Gd7LuO12 (I212121)
functional: DFT (r2SCAN)
ω_max: 589 cm⁻¹
highest LO phonon frequency at Γ: 580 cm⁻¹
average phonon frequency: 290 cm⁻¹
Debye temp. (from avg. phonon frequency): 556 K
largest gap in the vibrational density of states (VDOS): 29 cm⁻¹
phonon zero-point energy E_ZP: 53.9 meV/atom

orthorhombic BaSm2ZnO5 (Pnma, orthorhombic)
functional: DFT (r2SCAN)
ω_max: 597 cm⁻¹
highest LO phonon frequency at Γ: 588 cm⁻¹
average phonon frequency: 265 cm⁻¹
Debye temp. (from avg. phonon frequency): 509 K
largest gap in the vibrational density of states (VDOS): 0 cm⁻¹
phonon zero-point energy E_ZP: 49.3 meV/atom

trigonal SrCoRuO6 (P312, trigonal)
functional: r2SCAN+U
ω_max: 728 cm⁻¹
average phonon frequency: 380 cm⁻¹
Debye temp. (from avg. phonon frequency): 729 K
largest gap in the vibrational density of states (VDOS): 71 cm⁻¹
phonon zero-point energy E_ZP: 70.6 meV/atom
specific isochoric heat capacity c_v at T = 298 K: 0.482 J/g·K

monoclinic PbFeP2O7 (P2_1/c, monoclinic)
functional: r2SCAN+U
ω_max: 1176 cm⁻¹
highest LO phonon frequency at Γ: 1172 cm⁻¹
average phonon frequency: 459 cm⁻¹
Debye temp. (from avg. phonon frequency): 881 K
largest gap in the vibrational density of states (VDOS): 165 cm⁻¹
phonon zero-point energy E_ZP: 85.4 meV/atom

titanium(IV) oxide(B) (C2/m, monoclinic)
functional: DFT (r2SCAN)
ω_max: 1032 cm⁻¹
highest LO phonon frequency at Γ: 1032 cm⁻¹
average phonon frequency: 395 cm⁻¹
Debye temp. (from avg. phonon frequency): 757 K
largest gap in the vibrational density of states (VDOS): 0 cm⁻¹
phonon zero-point energy E_ZP: 73.4 meV/atom
experimental value: TiO2 (rutile, P42/mnm): Debye temperature 758 K

Fe2MoO4 (C2/m)
functional: r2SCAN+U
ω_max: 684 cm⁻¹
average phonon frequency: 347 cm⁻¹
Debye temp. (from avg. phonon frequency): 665 K
largest gap in the vibrational density of states (VDOS): 29 cm⁻¹
phonon zero-point energy E_ZP: 64.5 meV/atom
specific isochoric heat capacity c_v at T = 298 K: 0.501 J/g·K

trigonal BaInVF6 (P3m1, trigonal)
functional: r2SCAN+U
ω_max: 569 cm⁻¹
highest LO phonon frequency at Γ: 569 cm⁻¹
average phonon frequency: 214 cm⁻¹
Debye temp. (from avg. phonon frequency): 410 K
largest gap in the vibrational density of states (VDOS): 63 cm⁻¹
phonon zero-point energy E_ZP: 39.7 meV/atom

CsTl2CdCl5 (I4/mcm)
functional: r2SCAN+rVV10
ω_max: 290 cm⁻¹
highest LO phonon frequency at Γ: 290 cm⁻¹
average phonon frequency: 101 cm⁻¹
Debye temp. (from avg. phonon frequency): 193 K
largest gap in the vibrational density of states (VDOS): 101 cm⁻¹
phonon zero-point energy E_ZP: 18.7 meV/atom

orthorhombic CaYRh2Zn (Imm2, orthorhombic)
functional: DFT (r2SCAN)
ω_max: 243 cm⁻¹
average phonon frequency: 135 cm⁻¹
Debye temp. (from avg. phonon frequency): 259 K
largest gap in the vibrational density of states (VDOS): 0 cm⁻¹
phonon zero-point energy E_ZP: 25.1 meV/atom
specific isochoric heat capacity c_v at T = 298 K: 0.299 J/g·K

Ba3FeIr2O9 (P63/mmc)
functional: r2SCAN+U
remark: may be too low, without LO-TO splitting
ω_max: 719 cm⁻¹

triclinic lithium nitridoferrate(II) (Li4FeN2) (P-1, triclinic)
functional: DFT (r2SCAN)
ω_max: 811 cm⁻¹
highest LO phonon frequency at Γ: 808 cm⁻¹
average phonon frequency: 380 cm⁻¹
Debye temp. (from avg. phonon frequency): 730 K
largest gap in the vibrational density of states (VDOS): 87 cm⁻¹
phonon zero-point energy E_ZP: 70.8 meV/atom

β-RbCuC2
functional: DFT (r2SCAN)
ω_max: 1986 cm⁻¹
average phonon frequency: 372 cm⁻¹
Debye temp. (from avg. phonon frequency): 714 K
largest gap in the vibrational density of states (VDOS): 1300 cm⁻¹
phonon zero-point energy E_ZP: 69.2 meV/atom
specific isochoric heat capacity c_v at T = 298 K: 0.460 J/g·K

rhombohedral GaCrV2O6 (R3, rhombohedral)
functional: r2SCAN+U
ω_max: 694 cm⁻¹
highest LO phonon frequency at Γ: 683 cm⁻¹
average phonon frequency: 386 cm⁻¹
Debye temp. (from avg. phonon frequency): 741 K
largest gap in the vibrational density of states (VDOS): 0 cm⁻¹
phonon zero-point energy E_ZP: 71.8 meV/atom

La6Cu6O17 (P312)
functional: DFT (r2SCAN)
remark: may be too low, without LO-TO splitting
ω_max: 675 cm⁻¹

orthorhombic La3AlO6 (Cmc2_1, orthorhombic)
functional: DFT (r2SCAN)
ω_max: 758 cm⁻¹
highest LO phonon frequency at Γ: 758 cm⁻¹
average phonon frequency: 317 cm⁻¹
Debye temp. (from avg. phonon frequency): 608 K
largest gap in the vibrational density of states (VDOS): 87 cm⁻¹
phonon zero-point energy E_ZP: 58.9 meV/atom

Cs2AgF4 (Cmce)
functional: DFT (r2SCAN)
ω_max: 436 cm⁻¹
highest LO phonon frequency at Γ: 436 cm⁻¹
average phonon frequency: 157 cm⁻¹
Debye temp. (from avg. phonon frequency): 301 K
largest gap in the vibrational density of states (VDOS): 59 cm⁻¹
phonon zero-point energy E_ZP: 29.2 meV/atom

orthorhombic YIrSi (Pnma, orthorhombic)
functional: DFT (r2SCAN)
ω_max: 378 cm⁻¹
average phonon frequency: 191 cm⁻¹
Debye temp. (from avg. phonon frequency): 366 K
largest gap in the vibrational density of states (VDOS): 56 cm⁻¹
phonon zero-point energy E_ZP: 35.4 meV/atom
specific isochoric heat capacity c_v at T = 298 K: 0.222 J/g·K

monoclinic YMnF5 (C2/c, monoclinic)
functional: r2SCAN+U
ω_max: 607 cm⁻¹
highest LO phonon frequency at Γ: 607 cm⁻¹
average phonon frequency: 241 cm⁻¹
Debye temp. (from avg. phonon frequency): 462 K
largest gap in the vibrational density of states (VDOS): 0 cm⁻¹
phonon zero-point energy E_ZP: 44.8 meV/atom

Ba2Zn2Sb2O (P63/mmc)
functional: r2SCAN+rVV10
ω_max: 517 cm⁻¹
highest LO phonon frequency at Γ: 517 cm⁻¹
average phonon frequency: 145 cm⁻¹
Debye temp. (from avg. phonon frequency): 279 K
largest gap in the vibrational density of states (VDOS): 109 cm⁻¹
phonon zero-point energy E_ZP: 27.1 meV/atom

triclinic AsS2 (P-1, triclinic)
functional: r2SCAN+rVV10
ω_max: 483 cm⁻¹
average phonon frequency: 206 cm⁻¹
Debye temp. (from avg. phonon frequency): 395 K
largest gap in the vibrational density of states (VDOS): 78 cm⁻¹
phonon zero-point energy E_ZP: 38.3 meV/atom
specific isochoric heat capacity c_v at T = 298 K: 0.485 J/g·K

hexagonal BaMo3Te3 (P6_3/m, hexagonal)
functional: r2SCAN+rVV10
ω_max: 268 cm⁻¹
average phonon frequency: 143 cm⁻¹
Debye temp. (from avg. phonon frequency): 275 K
largest gap in the vibrational density of states (VDOS): 0 cm⁻¹
phonon zero-point energy E_ZP: 26.6 meV/atom
specific isochoric heat capacity c_v at T = 298 K: 0.206 J/g·K

orthorhombic Mg4Se3S (Pmn2_1, orthorhombic)
functional: r2SCAN+rVV10
ω_max: 384 cm⁻¹
highest LO phonon frequency at Γ: 384 cm⁻¹
average phonon frequency: 206 cm⁻¹
Debye temp. (from avg. phonon frequency): 396 K
largest gap in the vibrational density of states (VDOS): 61 cm⁻¹
phonon zero-point energy E_ZP: 38.4 meV/atom

orthorhombic LiSi2N3 (Cmc2_1, orthorhombic)
functional: DFT (r2SCAN)
ω_max: 1224 cm⁻¹
highest LO phonon frequency at Γ: 1224 cm⁻¹
average phonon frequency: 573 cm⁻¹
Debye temp. (from avg. phonon frequency): 1099 K
largest gap in the vibrational density of states (VDOS): 22 cm⁻¹
phonon zero-point energy E_ZP: 106.5 meV/atom

triclinic H9Si3N (P-1, triclinic)
functional: r2SCAN+rVV10
ω_max: 2240 cm⁻¹
highest LO phonon frequency at Γ: 2239 cm⁻¹
average phonon frequency: 949 cm⁻¹
Debye temp. (from avg. phonon frequency): 1821 K
largest gap in the vibrational density of states (VDOS): 1150 cm⁻¹
phonon zero-point energy E_ZP: 176.6 meV/atom